DFT results

1. In2Ga2As3Sb (P3m1), +0.8% uniaxial strain along [1-100]: r2SCAN meta-GGA (remark: without LO-TO splitting) highest phonon wavenumber at q = 0 (without LO–TO splitting) 250 cm⁻¹
2. tetragonal TiTaV₂Ge₂ (P4mm): DFT (PBEsol) (remark: without LO-TO splitting) highest phonon wavenumber at q = 0 (without LO–TO splitting) 329 cm⁻¹
3. monoclinic In₂AlGaN₂Sb₂ (Pm): DFT (PBEsol) (remark: without LO-TO splitting) highest phonon wavenumber at q = 0 (without LO–TO splitting) 821 cm⁻¹
4. tetragonal Ti₂GaSn (I4̄m2): r2SCAN meta-GGA (remark: without LO-TO splitting) highest phonon wavenumber at q = 0 (without LO–TO splitting) 297 cm⁻¹
5. Ag2B2TeS2Se (C2), +3.6% biaxial strain in the (001) plane, other dimensions held: r2SCAN meta-GGA (remark: without LO-TO splitting) highest phonon wavenumber at q = 0 (without LO–TO splitting) 616 cm⁻¹
6. rhombohedral MnCuF₆ (R3̄), on the lattice of MnAgF6: DFT (PBEsol) (remark: doubtful: the cells may be in different spin or electronic states, so their differences needn't come from the stated change; without LO-TO splitting) highest phonon wavenumber at q = 0 (without LO–TO splitting) 568 cm⁻¹
7. monoclinic Au₂CaSiSe₂Te₂ (C2): DFT (PBEsol) (remark: without LO-TO splitting) highest phonon wavenumber at q = 0 (without LO–TO splitting) 398 cm⁻¹
8. hexagonal WH (P6₃/mmc): HSE06 hybrid DFT (remark: without LO-TO splitting) highest phonon wavenumber at q = 0 (without LO–TO splitting) 1061 cm⁻¹
9. hexagonal TiV₄AlC₂ (P6̄m2): DFT (PBEsol) (remark: without LO-TO splitting) highest phonon wavenumber at q = 0 (without LO–TO splitting) 710 cm⁻¹
10. tetragonal ordered PbSe₀.₅Te₀.₅ (P4/nmm), +1.6% biaxial strain in the (001) plane: DFT (PBEsol) (remark: without LO-TO splitting) highest phonon wavenumber at q = 0 (without LO–TO splitting) 124 cm⁻¹
11. rhombohedral Sc₂ZnAl₃ (R3̄m), -0.75% biaxial strain in the (0001) plane: HSE06 hybrid DFT (remark: without LO-TO splitting) highest phonon wavenumber at q = 0 (without LO–TO splitting) 453 cm⁻¹
12. tetragonal Hf₂TiC₃ (I4/mmm): DFT (PBEsol) (remark: without LO-TO splitting) highest phonon wavenumber at q = 0 (without LO–TO splitting) 706 cm⁻¹
13. monoclinic ZrTiTe₄Br₄ (C2): rev-vdW-DF2 (remark: without LO-TO splitting) highest phonon wavenumber at q = 0 (without LO–TO splitting) 250 cm⁻¹
14. LaTeO3F (P-1): r2SCAN meta-GGA (remark: without LO-TO splitting) highest phonon wavenumber at q = 0 (without LO–TO splitting) 787 cm⁻¹
15. Ag2ZnPbS4 (I-4): PET-OMat-S (machine-learned potential) (remark: without LO-TO splitting) highest phonon wavenumber at q = 0 (without LO–TO splitting) 276 cm⁻¹
16. Li2YInSeS3 (Pm): PET-OMat-S+D3(BJ) (machine-learned potential) (remark: without LO-TO splitting) highest phonon wavenumber at q = 0 (without LO–TO splitting) 319 cm⁻¹
17. trigonal Zn₂SeCl₂ (P3̄m1), on the lattice of Zn2SCl2: SevenNet-0+D3(BJ) (machine-learned potential) (remark: without LO-TO splitting) highest phonon wavenumber at q = 0 (without LO–TO splitting) 263 cm⁻¹
18. Mg3PCl3 (Pm): HSE06 hybrid DFT (remark: without LO-TO splitting) highest phonon wavenumber at q = 0 (without LO–TO splitting) 434 cm⁻¹
19. fergusonite LuNbO₄, +1% biaxial strain in the (001) plane: PET-MAD-S 1.6 (machine-learned potential) (remark: without LO-TO splitting) highest phonon wavenumber at q = 0 (without LO–TO splitting) 754 cm⁻¹
20. tetragonal AlP (P4₂/mnm): PET-OMat-S (machine-learned potential) (remark: without LO-TO splitting) highest phonon wavenumber at q = 0 (without LO–TO splitting) 454 cm⁻¹
21. Sn3SiGe4 (Cm), at 1.5 GPa: DFT (PBEsol) (remark: without LO-TO splitting) highest phonon wavenumber at q = 0 (without LO–TO splitting) 341 cm⁻¹
22. Ta4NbW (C2/m), -1.6% biaxial strain in the (010) plane: r2SCAN meta-GGA (remark: without LO-TO splitting) highest phonon wavenumber at q = 0 (without LO–TO splitting) 216 cm⁻¹
23. orthorhombic ordered GaAs₀.₈P₀.₂ (Imm2): PET-OMat-S (machine-learned potential) (remark: without LO-TO splitting) highest phonon wavenumber at q = 0 (without LO–TO splitting) 339 cm⁻¹
24. trigonal Ta₄Ti₂C₃ (P31m): HSE06 hybrid DFT (remark: without LO-TO splitting) highest phonon wavenumber at q = 0 (without LO–TO splitting) 704 cm⁻¹
25. tetragonal SrCaSb (I4/mmm), at 6 GPa: DFT (PBEsol) (remark: without LO-TO splitting) highest phonon wavenumber at q = 0 (without LO–TO splitting) 238 cm⁻¹
26. orthorhombic CsBrF₂ (Pnnm), +1% biaxial strain in the (010) plane: r2SCAN meta-GGA (remark: without LO-TO splitting) highest phonon wavenumber at q = 0 (without LO–TO splitting) 449 cm⁻¹
27. graphite (C) (P6₃/mmc), +3.6% shear strain between [11-20] and [0001]: DFT-LDA (remark: doubtful: the differences between the cells may be largely numerical noise or rounding; without LO-TO splitting) highest phonon wavenumber at q = 0 (without LO–TO splitting) 1616 cm⁻¹; vs experimental value: unstrained C (graphite, P63/mmc): highest zone-centre phonon = 1588 cm⁻¹ (E2u intralayer mode, IR active, infrared reflectance)
28. orthorhombic PtSi (Pnma), -1.5% biaxial strain in the (100) plane: r2SCAN meta-GGA (remark: without LO-TO splitting) highest phonon wavenumber at q = 0 (without LO–TO splitting) 419 cm⁻¹
29. tetragonal AgAcPH (P4/nmm), +3.6% shear strain between [100] and [001]: r2SCAN meta-GGA (remark: without LO-TO splitting) highest phonon wavenumber at q = 0 (without LO–TO splitting) 926 cm⁻¹
30. CaCu2Au3 (P6/mmm): DFT (PBEsol) (remark: without LO-TO splitting) highest phonon wavenumber at q = 0 (without LO–TO splitting) 238 cm⁻¹
31. half-Heusler ZrPdSn, +1% biaxial strain in the (111) plane: DFT (PBEsol) (remark: without LO-TO splitting) highest phonon wavenumber at q = 0 (without LO–TO splitting) 200 cm⁻¹
32. InGa3Sb2As2 (R3m): PET-OMAD-S (machine-learned potential) (remark: without LO-TO splitting) highest phonon wavenumber at q = 0 (without LO–TO splitting) 245 cm⁻¹